| Crystal | Method | Result | expt. |
|---|---|---|---|
| InAs₀.₈₁₂₅Sb₀.₁₈₇₅/InAs heterojunction grown on InAs(001) | HSE06 + SOC | band offset CBM(InAs) − CBM(InAs₀.₈₁₂₅Sb₀.₁₈₇₅) -0.053 eV; band offset VBM(InAs₀.₈₁₂₅Sb₀.₁₈₇₅) − VBM(InAs) 0.241 eV; calculated energy gap of InAs₀.₈₁₂₅Sb₀.₁₈₇₅ 0.112 eV; calculated energy gap of InAs 0.300 eV | - |
| InAs0.4375P0.5625/GaSb on GaSb(001) | HSE06 + SOC | band offset CBM(GaSb) − CBM(InAs₀.₄₃₇₅P₀.₅₆₂₅) 0.611 eV; band offset VBM(InAs₀.₄₃₇₅P₀.₅₆₂₅) − VBM(GaSb) -0.667 eV; calculated energy gap of InAs₀.₄₃₇₅P₀.₅₆₂₅ 0.645 eV; calculated energy gap of GaSb 0.589 eV | - |
| GaSb/AlSb heterojunction grown on AlSb(001) | HSE06 + SOC | band offset CBM(AlSb) − CBM(GaSb) 0.564 eV; band offset VBM(GaSb) − VBM(AlSb) 0.513 eV; calculated energy gap of GaSb 0.466 eV; calculated energy gap of AlSb 1.543 eV | the interface of GaSb with AlSb: conduction band offset 0.51 eV (in size, (100) face, AlSb on GaSb(100), photoemission), valence band offset 0.39 eV (in size, (100) face, AlSb on GaSb(100), photoemission) |
| Hg₀.₂₅Mg₀.₇₅S₀.₀₆₂₅Se₀.₉₃₇₅/Hg₀.₀₆₂₅Cd₀.₅₆₂₅Mg₀.₃₇₅Se heterojunction grown on Hg₀.₆₂₅Zn₀.₃₇₅Se(001) | HSE06 + SOC | band offset CBM(Hg₀.₀₆₂₅Cd₀.₅₆₂₅Mg₀.₃₇₅Se) − CBM(Hg₀.₂₅Mg₀.₇₅S₀.₀₆₂₅Se₀.₉₃₇₅) -0.126 eV; band offset VBM(Hg₀.₂₅Mg₀.₇₅S₀.₀₆₂₅Se₀.₉₃₇₅) − VBM(Hg₀.₀₆₂₅Cd₀.₅₆₂₅Mg₀.₃₇₅Se) -0.175 eV; calculated energy gap of Hg₀.₂₅Mg₀.₇₅S₀.₀₆₂₅Se₀.₉₃₇₅ 2.206 eV; calculated energy gap of Hg₀.₀₆₂₅Cd₀.₅₆₂₅Mg₀.₃₇₅Se 1.905 eV | - |